Calculated properties

| formula | space group | theory | energy of formation [eV per atom] |
|---|---|---|---|
| hexagonal SrPdPt4 | P-6m2 | PBE | -0.53 |
| tetragonal Fe2Co6PdPtNi6 | I4mm | PBE | -0.02 |